DFT results

When IrO$_8$RuSr$_4$ (Cmmm) is calculated with MACE-MPA-0 (machine-learned potential), the volume is 14.2 Å³/atom.
When Al3In3P2As3Sb (Pmm2) is calculated with GGA-PBEsol, the volume is 25.4 Å³/atom.
We ran PET-OMat-S (machine-learned potential) on Hf$_2$N$_3$NbZr (R3m) (remark: doubtful: the cell is unstable against strain in DFT) and found that its K$_0$ is 204 GPa.
We ran GGA-PBEsol on the AlCuNi$_2$ (100) surface (I4/mmm) (5.6 Å thin film) and found that its density of electronic states g(E) within roughly 0.2 eV on either side of the Fermi level is 0.455 states/eV per atom.
We ran HSE03 on the Ag$_3$Cu (110) surface (P4/mmm) (8.0 Å thin film) and found that its theoretical band gap is 0.00 eV.
We ran DFT-LDA on the ordered Mg$_{0.25}$Cd$_{0.75}$S$_{0.75}$Se$_{0.25}$ (11-20) surface (P3m1) (10.4 Å thin film) (remark: doubtful: it includes the strain energy of another functional's geometry) and found that its E$_{surf}$ is 0.49 J m-2.
When neutral interstitial Sr in Ba$_3$Pt$_3$Sr (R-3) (28-atom cell, μ$_i$ = μ$_i$(pure element)) is calculated with r2SCAN+rVV10+SOC (remark: doubtful: it includes the strain energy of another functional's geometry), the energy of formation is -1.16 eV.
We ran HSE on In incorporated on the Si sublattice in Rh$_4$Si$_2$Y (P4$_2$/mnm) (1-in-8 replacement) and found that its substitution energy E$_{sub}$ is 2.40 eV.